DFT results

PBEsol predicts that the (10-10) surface of wurtzite CdTe in P63mc (11.9 Å film) has a surface formation energy of 0.24 J m-2.

r2SCAN+D3(BJ)-ATM gives the (010) facet of ordered NbAs0.5P0.5 in Imm2 (film thickness 5.1 Å) a surface formation energy of 2.92 J m-2.

PBE gives the (110) facet of Ta2W2Mo in I4mm (film thickness 9.1 Å) a surface formation energy of 2.91 J m-2.

PBEsol gives the (11-20) facet of 2H-gallium monoarsenide (film thickness 10.0 Å) a surface formation energy of 0.60 J m-2. When GaAs (zinc-blende, F-43m) is measured, the surface energy is 0.86 J/m² ((110) face).

PBEsol predicts that the (11-20) facet of scandium orthoaluminate (ScAlO3) in R3m (film thickness 6.4 Å) has a surface formation energy of 1.43 J m-2.

MACE-MPA-0 (machine-learned potential) gives the (100) facet of ScVAlAs in Pmn2_1 (film thickness 3.7 Å) a surface formation energy of 1.04 J m-2.

WC gives the (010) facet of titanium monosilicide (TiSi) in Cmmm (film thickness 4.1 Å) (remark: doubtful: it includes the strain energy of another functional's geometry) a surface formation energy of 1.24 J m-2.

Stillinger-Weber (force field) predicts that the (010) facet of CdHgZnTe3 in Imm2 (film thickness 9.2 Å) has a surface formation energy of 0.56 J m-2.

r²SCAN gives the (100) facet of vanadium(IV) oxide(B) (film thickness 5.7 Å) (remark: doubtful: it includes the strain energy of another functional's geometry) a surface formation energy of 0.37 J m-2.

PBE+D4 predicts that the (110) facet of zinc monoxide (ZnO) in F-43m (film thickness 8.2 Å) (remark: doubtful: it includes the strain energy of another functional's geometry) has a surface formation energy of 1.14 J m-2.

PBE gives the (111) facet of caesium hafnium chloride (Cs2HfCl6) in Fm-3m (film thickness 11.9 Å) (remark: doubtful: it includes the strain energy of another functional's geometry) a surface formation energy of 0.04 J m-2.

PBE+D3 gives the (0001) facet of α-quartz silicon(IV) oxide (film thickness 5.5 Å) (remark: doubtful: it includes the strain energy of another functional's geometry) a surface formation energy of 2.33 J m-2. In the lab, SiO2 (quartz, P3121) shows a mean surface energy of 0.78 J/m² (powder).